With PET-OMat-S (machine-learned potential), we obtain for Tl2S (space group P-3m1) a lowest optical phonon at the zone centre (negative if imaginary) of 39.64 cm⁻¹.